At the r2SCAN+U level, Ba3MgMo2O9 (space group C2) shows a rms displacement along one axis at 0 K (Ba) of 0.035 Å, a rms displacement along one axis at 0 K (Mg) of 0.050 Å, a rms displacement along one axis at 0 K (Mo) of 0.030 Å and a rms displacement along one axis at 0 K (O) of 0.058 Å.
According to r²SCAN, the neodymium rhodium boride NdRh₄B₄ (space group No. 137) has a mean on site force constant (Nd) of 144 N/m, a mean on site force constant (Rh) of 195 N/m and a mean on site force constant (B) of 134 N/m.